First-principles data

At the WC level, a sheet of CrSbS3 (-2.4% biaxial strain in its plane) shows a density of electronic states g(E) within roughly 0.2 eV on either side of the Fermi level of 0.356 states/eV per atom, an electron spin polarization in an energy window around E_F of 87.74 %, a largest atomic spin magnetic moment of 3.104 μ_B, a ΔE vs. the undeformed cell of 6.091 meV atom⁻¹ and a mean in-plane 2D stress (positive = tensile) of -1.865 N/m.
At the rVV10 level, RuSi2 (Fm-3m, cubic) (on the lattice of CoSi2) shows a density of electronic states g(E) within roughly 0.2 eV on either side of the Fermi level of 0.619 states/eV per atom.
According to DFT (LDA), antimony (Sb) (Fm-3m, cubic) has a density of electronic states g(E) within roughly 0.2 eV on either side of the Fermi level of 0.681 states/eV per atom and an average Fermi velocity of 14.12 10⁵ m/s.
According to DFT (PBE), Zr3Ti2N5 (I4/mmm) has a density of electronic states g(E) within roughly 0.2 eV on either side of the Fermi level of 0.395 states/eV per atom.
At the optB86b-vdW level, TaCrC2 (P4/mmm) shows a density of electronic states g(E) within roughly 0.2 eV on either side of the Fermi level of 0.580 states/eV per atom, an average Fermi velocity of 3.163 10⁵ m/s, an electron spin polarization in an energy window around E_F of 44.53 % and a largest atomic spin magnetic moment of 2.067 μ_B.
According to DFT (PBE), VSi2 (I4/mmm) has a density of electronic states g(E) within roughly 0.2 eV on either side of the Fermi level of 0.402 states/eV per atom and an average Fermi velocity of 5.056 10⁵ m/s.
According to DFT (PBE), hcp iron (P6_3/mmc, hexagonal) has a density of electronic states g(E) within roughly 0.2 eV on either side of the Fermi level of 1.261 states/eV per atom and an average Fermi velocity of 3.598 10⁵ m/s.
According to GFN1-xTB (tight binding), Si5C3Ge2 (Imm2) (+3% uniaxial strain along [001], other dimensions held) (remark: doubtful: it relaxed to a cell whose proportions differ from the given one's by over 8%) has a density of electronic states g(E) within roughly 0.2 eV on either side of the Fermi level of 0.061 states/eV per atom, a ΔE vs. the undeformed cell of 8.135 meV atom⁻¹ and a uniaxial stress σ (positive in tension) of 5.668 GPa.
According to DFT (PBEsol), Nd2HgGeO6 (P4/mmm) has a density of electronic states g(E) within roughly 0.2 eV on either side of the Fermi level of 1.239 states/eV per atom, an electron spin polarization in an energy window around E_F of 97.21 % and a largest atomic spin magnetic moment of 3.153 μ_B.
According to DFT (r2SCAN), anti-rutile dititanium nitride (at 4 GPa) has a density of electronic states g(E) within roughly 0.2 eV on either side of the Fermi level of 0.436 states/eV per atom.
At the DFT (LDA) level, Ca3Ge5Si (R3, rhombohedral) shows a density of electronic states g(E) within roughly 0.2 eV on either side of the Fermi level of 0.129 states/eV per atom.
At the DFT (PBE) level, Ir2MoTa (P4/mmm, tetragonal) shows a density of electronic states g(E) within roughly 0.2 eV on either side of the Fermi level of 0.691 states/eV per atom and an average Fermi velocity of 5.823 10⁵ m/s.
According to PW91+SOC, ordered Ta0.5Nb1.5Se3 (Pm, monoclinic) (+2% biaxial strain in the (001) plane) has a density of electronic states g(E) within roughly 0.2 eV on either side of the Fermi level of 0.449 states/eV per atom.
At the DFT (PBE) level, manganese monosilicide (MnSi) (Pm-3m, cubic) shows a density of electronic states g(E) within roughly 0.2 eV on either side of the Fermi level of 0.990 states/eV per atom and an average Fermi velocity of 3.902 10⁵ m/s.
At the DFT (LDA) level, C2Sc3Tl2V3 (P-4m2, tetragonal) (+0.5% biaxial strain in the (110) plane) shows a density of electronic states g(E) within roughly 0.2 eV on either side of the Fermi level of 0.621 states/eV per atom, an electron spin polarization in an energy window around E_F of -5.67 % and a largest atomic spin magnetic moment of 1.167 μ_B.
According to RPBE, CdI2-type palladium ditelluride (+1.2% biaxial strain in the (0001) plane) has a density of electronic states g(E) within roughly 0.2 eV on either side of the Fermi level of 0.493 states/eV per atom, an average Fermi velocity of 6.047 10⁵ m/s, a ΔE vs. the undeformed cell of 2.419 meV atom⁻¹ and an average of the two in-plane principal stresses (tension taken as positive) of 1.225 GPa.